[MACE-MPA-0 (machine-learned potential)] Cd2 Hg3 Te6 Zn1 in Cm: volume = 35.6 Å³ per atom
[LDA] As1 Ga3 P2 in Cmc21, (100) slab, 17.5 Å film: electron affinity = 4.14 eV
[SevenNet-l3i5 (machine-learned potential)] Ir1 O2 in P42/mnm, neutral Ir vacancy, 24-atom cell, Ir-rich: formation energy = 3.08 eV
[MS2] Al4 Os1 Ru1 in C2/m, (100) slab, 8.4 Å film (remark: doubtful: it includes the strain energy of another functional's geometry): surface energy = 2.09 J/m²
[PBEsol] Bi1 Sb3 Se6, Sn substitutional on Sb (site 1 of 3) in a sheet, 1 in 6: work function = 5.20 eV
[r2SCAN0] B1 N1 in P-6m2, neutral Li interstitial, 48-atom cell: calculated gap between filled and empty levels = 1.209 eV
[HSE06] Al1 Ga1 Mg3 O6 in R3m, Cl substitutional on O (site 4 of 6), 1 in 24: calculated widest gap near the Fermi level = 2.428 eV, calculated gap between filled and empty levels = 0.602 eV, largest spin moment on one atom = 0.070 μB
[optB88-vdW] ordered Hf0.5Zr0.5SeTe in Pm, atomically thin sheet, 2 layers: work function = 4.48 eV
[HSE06] Ga3PAsSb in P3m1, (11-20) surface, 6.1 Å film: electron affinity = 4.61 eV
[r2SCAN+D3(BJ)-ATM] trirutile-type Li2TiF6: formation energy = -3.52 eV per atom
[r2SCAN] Ga3Al3N5P in P3m1, Pb substituting for Al (site 2 of 3), 1 in 9: density of states within about 0.4 eV of the Fermi level = 0.090 states/eV per atom
[PBE+D3(BJ)] ordered GaTe0.5Se0.5 in Cm, atomically thin sheet, 1 layer (remark: doubtful): electron affinity = 3.84 eV
[PET-OMat-S (machine-learned potential)] hexagonal CrSi2, (0001) slab, 10.6 Å film: surface energy = 1.64 J/m²
[PBE] Nb1 O4 Ti1 in P21/c, (001) slab, 5.1 Å film: ionization potential = 4.39 eV
[PET-OMat-S+D3(BJ) (machine-learned potential)] Cd8 Hg1 S2 Se10 Zn3 in P1: formation energy = -0.56 eV per atom
[PBE] Ba2 O9 Sn3 Sr1 in P-3m1: density = 6.616 g/cm³, mean distance to the nearest neighbour = 2.249 Å, lattice constant a = 5.890 Å, lattice constant c = 7.205 Å, mean distance from Sn to its 6 nearest neighbours = 2.082 Å
[r2SCAN] Y2ScInN4 in I-4m2, (100) surface, 7.2 Å film: ionization potential = 3.70 eV
[PBE] O2 Si1 in I-4, (110) slab, 12.5 Å film: surface energy = 1.58 J/m² [lab value: O2 Si1 (amorphous): mean surface energy = 0.27 J/m² (surface enthalpy)]
[PET-OMat-S (machine-learned potential)] ordered NbMoSe1.5S1.5 in Pm: bulk modulus = 73 GPa
[PBEsol] HfZrTi2O8 in Pm: formation energy = -3.34 eV per atom
[PBEsol] Mg2 O3 Zn1 in P-3m1, (10-10) slab, 10.4 Å film: mean distance to the nearest neighbour = 1.991 Å, distance between the film's outermost nuclei = 9.457 Å, shortest distance between two atoms = 1.872 Å
[PET-OMat-S (machine-learned potential)] S1 Se1 Sn1 in R3m, neutral Sn vacancy (site 2 of 2), 24-atom cell, from the pure elements: formation energy = 4.99 eV
[PET-MAD-S 1.6 (machine-learned potential)] ordered Al0.75Ga0.25P in P-43m: formation energy = -0.68 eV per atom
[PBEsol] Hf1 N2 W1 in P-3m1, (10-10) slab, 5.0 Å film: surface energy = 0.93 J/m²
[r2SCAN+D4] wurtzite CdS in P63mc, (10-10) slab, 14.3 Å film: electron affinity = 4.39 eV [lab value: CdS (P63mc): electron affinity = 4.5 eV (n-type)]
[HSE06@PBE] Al2 B3 P5 in Cm, (010) slab, 6.8 Å film: ionization potential = 5.89 eV
[HSE06@PBE] PbS, sheet: electron affinity = 2.52 eV
[r2SCAN+D3(BJ)] ordered Cs0.75Rb0.25F in Pm-3m, neutral F vacancy (next to 4 Cs and 2 Rb), 32-atom cell, from the pure elements: formation energy = 6.33 eV
[PET-MAD-S 1.6 (machine-learned potential)] ordered Zr0.5Ti0.5N in R-3m, Pb substitutional on Ti, 1 in 7: substitution energy = 7.35 eV
[HSE06@PBE] As1 K1 Mg1 in P4/nmm, (100) slab, 11.4 Å film: ionization potential = 4.05 eV
[PBE+D3(BJ)] ordered In0.75Ga0.25Se0.5S0.5 in P3m1, under -3% of biaxial strain in the (0001) plane: lattice constant a = 3.770 Å, lattice constant c = 16.60 Å
[PBEsol] B20 NiSi, (001) slab, 4.5 Å film: density of states within about 0.2 eV of the Fermi level = 0.408 states/eV per atom